DFT results

- orthorhombic K₃In₂Te₄ (space group No. 58), (121)-oriented surface: DFT-r2SCAN specific surface energy 0.18 J/m²
- monoclinic Pb₃SnO₅ (space group No. 4), (001)-oriented surface: r²SCAN+rVV10 specific surface energy 0.53 J/m²
- ScGe2 (space group Cmcm), (130) surface: DFT-r2SCAN specific surface energy 1.07 J/m²
- BeSiSb2 (space group I-42d), (112) surface: r²SCAN+rVV10 (remark: may be polar) specific surface energy 1.01 J/m²
- Hf2MoSi2 (space group P4/mbm), (221) surface: DFT-r2SCAN specific surface energy 2.37 J/m²
- DyAgSe2 (space group I41md), (101) surface: DFT-r2SCAN specific surface energy 0.38 J/m²
- orthorhombic NaIrO₃ (space group No. 63), (010)-oriented surface: r²SCAN+rVV10 specific surface energy 0.91 J/m²
- cubic Y₂PdIn (space group No. 225), (331)-oriented surface: DFT-r2SCAN specific surface energy 1.01 J/m²
- orthorhombic Ni₅IrGa₂ (space group No. 55), (041)-oriented surface: DFT-r2SCAN specific surface energy 1.76 J/m²
- orthorhombic Ba₃Au₄Ga₄ (space group No. 71), (105)-oriented surface: DFT-r2SCAN specific surface energy 0.68 J/m²
- epsilon-Ti2N (space group P42/mnm), (111) surface: DFT-r2SCAN specific surface energy 2.49 J/m²
- hexagonal La₃CuSiSe₇ (space group No. 173), (10-11)-oriented surface: DFT-r2SCAN specific surface energy 0.63 J/m²
- trigonal Hf₂Ti₃N₄ (space group No. 164), (10-12)-oriented surface: r²SCAN+rVV10 specific surface energy 2.37 J/m²
- Pb2TeS (space group R-3m), (01-12) surface: DFT-r2SCAN specific surface energy 0.29 J/m²
- orthorhombic Pt₃Ge₂ (space group No. 63), (110)-oriented surface: DFT-PBEsol specific surface energy 1.14 J/m²
- cubic Nb₆AlSn (space group No. 200), (111)-oriented surface: DFT-r2SCAN specific surface energy 1.99 J/m²